Task: estimate the r²SCAN ΔSCF on r²SCAN+rVV10 geometries result for a Cl atom (bonded to Zr of the surface; one of 2 alike) of reacted PCl3 (split into ClP (on O) and 2 × Cl (on Zr)) on OH-terminated m-ZrO$_2$(-111) (4.5 bridging OH nm⁻²) (at a coverage of 0.75/nm²) (remark: not checked against measurements; other products may be lower).
Answer: ΔBE(Cl 2p3/2) vs. Cl bonded to P in PCl$_3$(g) -4.30 eV, Cl 2p3/2 BE shift, initial-state part (reference: Cl bonded to P in gas-phase PCl$_3$) -2.85 eV and screening contribution to the Cl 2p3/2 binding energy shift with respect to Cl bound to P in gaseous PCl$_3$ -1.45 eV